Calculations on TiMn2Pt3 in Cmmm with r2SCAN+SOC (remark: not the ground state; doubtful) yield a magnetic moment per atom of 1.28 μB/atom.